Ga2O3 in the amorphous phase, O atom (bonded to 3 Ga at 1.86 to 1.90 Å), quenched structure 4, no defects by r2SCAN with semicore states (remark: such values missed their lab check; a learned potential made the glass) => ¹⁷O NMR quadrupolar coupling parameter C_Q 6.12 MHz
amorphous indium gallium zinc oxide with an atomic ratio of In:Ga:Zn = 10:1:1, O atom (bonded to 4 In; 2.93 Å from the defect) at an O vacancy holding one H (charge +1; as H on metal; the missing O was bonded to 4 In; nearest metals In at 2.2 Å, In at 2.2 Å, In at 2.3 Å, In at 2.3 Å and In at 3.4 Å) by HSE06 on r2SCAN geometries (remark: such values missed their lab check; a learned potential made the glass) => ¹⁷O NMR quadrupolar coupling parameter C_Q 1.20 MHz